We ran PBEsol ΔSCF on r²SCAN+rVV10 geometries on a C atom (in a molecule with no bond to the surface; bonded to 3 F and C; one of 2 alike) of intact adsorbed hexafluoroacetylacetone (enol) on amorphous SiO2 with a surface OH density of 4.1 nm⁻² (coverage 0.69 per nm²) (remark: not checked against measurements; one small patch, and a learned potential made the glass; the surface is metastable, as it has a lower form) and found that its C 1s CLS (reference: C in gas-phase Hhfac, bonded to 3 F and C, heavy-neighbour distances 1.34, 1.34, 1.34, 1.52 Å) is -0.74 eV.
We ran PBEsol ΔSCF on r²SCAN+rVV10 geometries on a C atom (in C6H17HfN2; bonded to 2 H, N and C; one of 2 alike) of the adsorbed product of the step O-Hf(NEtMe)3* → O-HfH(NEtMe)2* + MeN=CHMe (earlier: Hf(NEtMe)4 binds at O-H and loses NEtMe as HNEtMe) on hydroxylated m-HfO2(-111) with terminal and bridging OH coverages of 2.3 and 2.3 nm⁻² (coverage 0.76 per nm²) (remark: not checked against measurements; the product may have lower forms) and found that its shift in C 1s core binding energy relative to carbon attached to 2 H, N and another C in Hf(NMeEt)4 gas is -0.18 eV.
We ran RPBE ΔSCF on r²SCAN+rVV10 geometries on a C atom (in CH3In; bonded to 3 H and In) of reacted InMe3 (split into CH3In (on Mo) and 2 × CH3 (on Mo)) on adsorbate-free Mo (110) facet (coverage 0.89 per nm²) (remark: not checked against measurements; other products may be lower; a charge-transfer final state, so the main line may lie higher) and found that its C 1s core-level shift relative to C bonded to 3 H and In in gas-phase InMe3, with the work function of the adsorbate-free surface added is -1.24 eV.
We ran HSE06 ΔSCF on r²SCAN+rVV10 geometries on a C atom (in C2H6AlO3; bonded to 3 H and Al) of the adsorbed product of the step O-AlMe2* + O3 → O-AlMe(OOOMe)* (earlier: AlMe3 monomer binds at O-H and loses Me as CH4) on α-Al2O3 (0001) (hydroxylated, bridging OH: 15.3 nm⁻²) (coverage 0.73 per nm²) (remark: not checked against measurements; the product may have lower forms) and found that its chemical shift of the carbon 1s binding energy relative to carbon bound to 3 H and Al in vapour-phase trimethylaluminium is -2.28 eV.
We ran r²SCAN ΔSCF on HSE06 geometries on a C atom (bonded to 4 Si at 1.78 to 1.88 Å; 3.5 Å from the defect's centre; 1.6 Å into the 4H-SiC from the interface at the Si face (0001) of 4H-SiC) at interstitial H (charge +1; 1.6 Å into the amorphous SiO2 from the interface at the Si face (0001) of 4H-SiC) in a stack of nitrided 4H-SiC/SiO2 stack with (0001) and (000-1) interfaces (remark: atoms' shifts narrowly missed their lab check; one small model of the interface) and found that its ΔBE(C 1s) vs. the interior average of defect-free 4H-SiC is 0.19 eV.
When a C atom (in C2H6N; bonded to 3 H and N; C-N 1.45 Å) of the adsorbed product of the step Ta(NMe2)5 → Ta(NMe2)4* + NMe2* on adsorbate-free Ru (0001) facet (coverage 0.99 per nm²) is calculated with RPBE ΔSCF on r²SCAN+rVV10 geometries (remark: not checked against measurements; the product may have lower forms), the ΔBE(C 1s) vs. C bonded to 3 H and N in Ta(NMe2)5(g), after adding the work function Φ of the adsorbate-free surface is -0.03 eV.
We ran r²SCAN ΔSCF on N on Si's site next to interstitial C in diamond cubic Si in Fd-3m (charge +1, atom: C with 4 Si at 1.86 to 2.04 Å, part of the defect) (remark: such values missed their lab check; one k-point can split like atoms by about 0.3 eV) and found that its C 1s core-level binding energy shift relative to substitutional C on the Si site in charge state 0 is 0.33 eV, its initial-state contribution to the C 1s core-level shift relative to substitutional C on the Si site in charge state 0 is 0.27 eV and its core-hole screening contribution to the C 1s binding-energy shift with respect to substitutional C_Si with charge 0 is 0.06 eV.
When a C atom (bonded to H, 2 C and Pt, and to Ir of the surface) of intact adsorbed Pt(MeCp)Me3 on 0.25 ML O(fcc)/Ir(111)-(2×2) (coverage 0.98 per nm²) is calculated with RPBE ΔSCF on r²SCAN+rVV10 geometries (remark: not checked against measurements), the core-level C 1s binding-energy shift (relative to C bonded to H, 2 C and Pt in gaseous Pt(MeCp)Me3, 1.41, 1.43 and 2.33 Å from its heavy neighbours, after adding the adsorbate-free surface's work function) is -0.28 eV.